Calculated properties

h-BN (P63/mmc), Be on B's site next to a vacancy of N, at the measured lattice, charge -2 by DFT (r2SCAN) (remark: such values missed their lab check, which had only other elements) -> initial-state B 1s binding-energy shift from the perfect crystal (mean over 2 atoms 1.6 Å from the defect's centre) -2.00 eV, initial-state B 1s binding-energy shift from the perfect crystal (mean over 2 atoms 2.6 Å from the defect's centre) -2.48 eV, initial-state B 1s binding-energy shift from the perfect crystal (mean over 2 atoms 3.2 Å from the defect's centre) -2.06 eV, initial-state B 1s binding-energy shift from the perfect crystal (one atom 3.3 Å from the defect's centre) -1.23 eV, initial-state B 1s binding-energy shift from the perfect crystal (one atom 3.5 Å from the defect's centre) -2.33 eV